First-principles data

| Formula | Symmetry | System | Functional | Remark | Result |
|---|---|---|---|---|---|
| LaYS2 | R-3m | - | MS-PBEl | doubtful: it includes the strain energy of another functional's geometry | formation energy -2.1 eV per atom |
| orthorhombic V4Mo2MnFe | Pmm2 | - | GGA-PBEsol | - | transverse speed of sound in a polycrystal 3.529 km/s; elastic Debye temperature 503.7 K |
| In2AlAs3 | C2 | (100) surface, 12.6 Å film | SOGGA | - | ionization potential 5.0 eV |
| monoclinic InGa2Al2B3P8 | P2 | - | r²SCAN | - | mean electron effective mass 0.49 electron masses |
| Ba4AsBr5 | Immm | (100) surface, 9.7 Å film | HSE | - | ionization potential 3.5 eV |
| Mg4IrZn | I4/m | - | optB88-vdW | - | density of states within about 0.4 eV of the Fermi level 0.420 states/eV per atom |
| tetragonal La2IrO5 | I-4 | S_O (next to 1 Ir), on 1 of 20 sublattice sites | HSEsol | - | density of states within about 0.4 eV of the Fermi level 0.004 states/eV per atom; net spin moment of the cell 0.000 μB; largest spin moment on one atom 1.367 μB |
| tetragonal La2SbTe3 | P4/nmm | neutral Sb_Te (site 2 of 3), 24-site supercell | SG4 | - | density of states within about 0.4 eV of the Fermi level 0.329 states/eV per atom |
| (100) tetragonal SrSnS2F surface | P4/nmm | t_film = 7.8 Å | r²SCAN | - | mean distance to the nearest neighbour 2.445 Å; distance between the film's outermost nuclei 6.356 Å; shortest distance between two atoms 2.339 Å |
| hexagonal Ru4Ir | P-6m2 | - | SCAN | - | density of states within about 0.4 eV of the Fermi level 0.771 states/eV per atom |
| (010) orthorhombic Nb5Te surface | Cmmm | t_film = 6.9 Å | HSE | doubtful: it includes the strain energy of another functional's geometry | surface energy 3.1 J/m² |
| tetragonal Ti4PdAu | P4/mmm | - | rMS-RPBEl | - | density of states within about 0.4 eV of the Fermi level 0.716 states/eV per atom |